DFT results

Zn2Sn2As3N (C2), Sb on Sn's site by r2SCAN with HSE06 band edges -> transition level above valence band (+1/0) 0.28 eV, transition level below conduction band (+1/0) 0.00 eV